DFT results

[rev-vdW-DF2] Nb2Te9 (C2/c, no. 15): mean atomic volume = 31.9 Å³ per atom
[vdW-DF3-opt1] BiPd6Sr (Cmmm, no. 65) (remark: doubtful: it includes the strain energy of another functional's geometry): formation energy = -0.33 eV atom⁻¹
[PBEsol+DMFT] MoIrSi (P-62m): theoretical band gap Eg = 0.00 eV
[DFT-PBEsol] Na2TeF6 (P312, no. 149): mean atomic volume = 15.4 Å³ per atom
[DFT-HSE06] K2NiH4 (I4/mmm), +2.25% shear strain between [001] and [100]: theoretical minimum direct band gap = 3.149 eV, strain energy = 0.204 meV/atom, shearing stress = 0.164 GPa
[r2SCAN-L] Rh2VMg (Fm-3m, no. 225): net spin moment = 0.23 μB/atom
[DFT-PBEsol] TaRbBr3 (P63/mmc, no. 194): formation energy = -1.07 eV atom⁻¹
[PET-OMat-S+D3(BJ) (machine-learned potential)] MoMgBa2O6 (P4/mmm, no. 123), P4/mmm ordering, 33% unlike pairs: energy relative to the ordered Fm-3m structure = 182.2 meV/atom